[ωB97X-D3(BJ)] gas-phase ligand exchange between RhCl3 and Ga(CH3)3 to form Rh(CH3)Cl2 and Ga(CH3)2Cl (remark: a ground state's spin is unsure): R_Rh–Cl (reacting bond in reactant 1) = 2.16 Å, Rh–Cl Mayer bond order in the first reactant (reacting bond) = 1.09, Hirshfeld charge of Rh in the first reactant = 0.47 e
[ωB97X-D3(BJ)] pre-reactive complex for gas-phase ligand exchange between RhH2Cl and BH3 to form RhH3 and BH2Cl, singlet: interatomic distance R(Rh-Cl) for the bond cleaved during the reaction = 2.23 Å, Rh–Cl Mayer BO (bond cleaved in the reaction) = 0.95, interatomic distance R(B-H) for the bond cleaved during the reaction = 1.39 Å, B–H Mayer BO (bond cleaved in the reaction) = 0.51, distance between the Rh and H atoms that become bonded in the reaction = 1.67 Å, Mayer bond index of the Rh-H bond that the reaction creates = 0.44